## NbS2Te2Zr, atomically thin sheet, biaxially strained in plane by -2.4%
GGA-PBEsol results
near-Fermi-level density of states (DOS, window half-width ≈ 0.2 eV): 0.480 states/eV per atom
ΔE vs. the undeformed cell: 11.30 meV/atom
mean in-plane 2D stress (positive = tensile): -2.118 N/m

## MnCoPdNi (Pmmm)
GGA-PBE results
remark: doubtful
near-Fermi-level density of states (DOS, window half-width ≈ 0.2 eV): 1.081 states/eV per atom

## MoP3TaW (Amm2, orthorhombic), +1.2% strain applied along the [100] axis
r2SCAN+rVV10+SOC results
near-Fermi-level density of states (DOS, window half-width ≈ 0.2 eV): 0.405 states/eV per atom

## C2NbTa (Imm2, orthorhombic), keeping the TaNbN2 lattice
GGA-PBE results
near-Fermi-level density of states (DOS, window half-width ≈ 0.2 eV): 0.749 states/eV per atom
mean Fermi speed: 3.521 10⁵ m/s

## sudburyite (PdSb), initial structure: P63/mmc
LDA (VWN) results
near-Fermi-level density of states (DOS, window half-width ≈ 0.2 eV): 0.468 states/eV per atom
mean Fermi speed: 7.623 10⁵ m/s

## AuCo3In4 (P3m1)
GGA-PBEsol results
near-Fermi-level density of states (DOS, window half-width ≈ 0.2 eV): 0.891 states/eV per atom
spin polarisation in the vicinity of the Fermi level: -54.72 %
maximum atom-resolved spin moment: 1.652 μB

## B2 TiPt (Pm-3m)
r²SCAN results
near-Fermi-level density of states (DOS, window half-width ≈ 0.2 eV): 1.264 states/eV per atom
mean Fermi speed: 4.215 10⁵ m/s

## Co4GeP (P-6m2, hexagonal)
GGA-PBE results
near-Fermi-level density of states (DOS, window half-width ≈ 0.2 eV): 0.914 states/eV per atom